Compound, Space group, Case, Functional, Surface formation energy [J m-2]
titanium iridium phosphide (TiIrP), "Pnma, No. 62", "(001)-oriented surface, Ir-terminated, with P beneath", r²SCAN, 2.3
Chevrel-phase AgMo6S8(10-11), -, "terminated by half a plane of Ag, with S beneath", r²SCAN, 0.5
PrRh3B, Pm-3m, "(111) surface, ending in half a plane of B over PrRh3", r²SCAN, 2.0
C12H12Dy2N2O16(101), "P-1, No. 2", "terminated by half a plane of H, with O beneath", r²SCAN+rVV10, 0.3
SrFe3(P2O7)2, P21/c, "(100) surface, ending in O (out of PO) over half a plane of Sr, P (out of PO) and O", r²SCAN+U, 0.8
lithium aluminium chloride(100), "P21/c, No. 14", "Cl-terminated, with Li beneath", r²SCAN, 0.1
ordered Sn0.2Ge0.8Te(103), "Immm, No. 71", "GeTe-terminated, with GeTe and SnTe beneath", r²SCAN+rVV10, 0.4
ordered NiGe0.125Si0.875(01-1), "P-1, No. 2", "Si-terminated, with Ni, Si and Ni beneath", r²SCAN, 1.8
KPO2F2, Pnma, "(100) surface, ending in half a plane of F over PO2, F, K, half a plane of F and K", r²SCAN, 0.2
Hg5O4Cl2(130), "Ibam, No. 72", "Cl-terminated, with HgO2 beneath", r²SCAN, 0.3
intermetallic ScTiRu2(111), "Fm-3m, No. 225", "terminated by half a plane of Sc, with Ru beneath", r²SCAN, 2.6
high-pressure clinoenstatite (magnesium metasilicate), "C2/c, No. 15", "(001)-oriented surface, O-terminated, with 2 O beneath", r²SCAN, 1.6
ScNb2Al4, I4/mmm, "(100) surface, ending in 2 Al over ScNb2", r²SCAN, 2.0
barium yttrium indium selenide (Ba2YInSe5), "Cmc21, No. 36", "(100)-oriented surface, Ba2YInSe5-terminated, with Ba2YInSe5 beneath", r²SCAN+rVV10, 0.9
bismuth rhodium sulfide (BiRhS), "P213, No. 198", "(210)-oriented surface, Rh-terminated, with Bi2S2 beneath", r²SCAN, 1.0
strontium gallium oxide (Sr5Ga6O14), "P21/c, No. 14", "(001)-oriented surface, terminated by half a plane of Sr, with Sr beneath", r²SCAN, 1.1
Ta5GeB2, I4/mcm, "(001) surface, ending in half a plane of Ge over 2 Ta", r²SCAN, 2.7
Na2MgPb, P63/mmc, "(10-11) surface, ending in Na over NaMg", r²SCAN, 0.5
MnSb2O4, P42/mbc, "(210) surface, ending in half a plane of Mn over SbO2", r²SCAN+U, 0.5
intermetallic Y2MgZn4(001), "C2/m, No. 12", "terminated by half a plane of Mg, with Y beneath", r²SCAN, 1.1
barium tellurite(011), "P21/m, No. 11", "Te-terminated, with O beneath", r²SCAN, 0.4
beta-AgCuPO4(102), -, "AgO-terminated, with half a plane of O, half a plane of O, P, Cu, PO and 2 O beneath", r²SCAN, 0.6
KNaCuSi4O10(01-1), "P-1, No. 2", "terminated by half a plane of O, with Si, O, half a plane of O and O beneath", r²SCAN, 0.5
LaIr2B2, Fddd, "(111) surface, ending in La over B", r²SCAN, 1.4
cupric triflate(111), "P-1, No. 2", "CS-terminated, with OF beneath", r²SCAN+rVV10, 0.1
kusachiite (bismuth cuprate), -, "(001)-oriented surface, CuO4-terminated, with 4 Bi beneath", r²SCAN, 0.5
sodium carbodiimide(010), "C2/m, No. 12", "Na2CN2-terminated, with Na2CN2 beneath", r²SCAN, 0.3
Mg2SiSe4, Pnma, "(011) surface, ending in half a plane of MgSe2 over Mg", r²SCAN, 0.6
lanthanum cobalt germanide (LaCo2Ge2), "I4/mmm, No. 139", "(101)-oriented surface, terminated by half a plane of La, with Co beneath", r²SCAN, 1.5
Fe4Ir, I4/m, "(110) surface, ending in Fe over Fe and Ir", r²SCAN, 2.6
caesium sulfamate(100), "P21/c, No. 14", "O-terminated, with Cs beneath", r²SCAN, 0.2
Ag3TiSe4, P-43m, "(100) surface, ending in half a plane of Ag over 2 Se", r²SCAN+rVV10, 0.4